Computed values

| Crystal | Space group | System | Theory | Remark | Mean carrier speed at the Fermi energy [10⁵ m/s] |
|---|---|---|---|---|---|
| V2MoNi | P4/mmm | at 1.5 GPa | v2-sregTM | doubtful | 2.373 |